Simulation summary

Q: What does PBEsol, harmonic give for tetragonal TbPd2Ge2 in I4/mmm, #139?
A: The mean force constant of Ge (PBEsol) is 158 N/m.

Q: What does PBEsol, harmonic give for tetragonal Tm2MgGe2 in P4/mbm, #127?
A: The mean force constant of Ge (PBEsol) is 123 N/m.